Simulation summary

| compound | space group | method | result | experiment |
|---|---|---|---|---|
| Zr3O5Se | R-3m | HSE06 hybrid DFT | computed band gap E_g 2.2 eV | - |
| CaFeMoO4 | Pmc21 | r2SCAN+U | largest local moment 3.96 Bohr magnetons; magnetic polarization J 0.00 T; energy of the lowest non-ferromagnetic order relative to the ferromagnetic state -135 meV per magnetic atom | - |
| TaSn2Tl2O5 | P2/c | r2SCAN meta-GGA | V/N 17 A^3/atom | - |
| WTaLiN4 | Pmn21 | r2SCAN meta-GGA | crystal density 7.83 g/cm³; E_coh 6.07 eV per atom | - |
| cesium oxide(111) slab | Fm-3m | r2SCAN meta-GGA | ionization potential 1.5 eV | - |
| SnZnSrSe4 | Pnnm | r2SCAN meta-GGA | crystal density 4.90 g/cm³; E_coh 3.48 eV per atom | SnZnSrSe4 (orthorhombic): density 5.009 g/cm³ (X-ray density) |
| silicon telluride | C2/c | r2SCAN meta-GGA | V/N 35 A^3/atom | - |
| Ga4Si | C2/m | r2SCAN meta-GGA | magnetization M 0.0 Bohr magnetons per atom | - |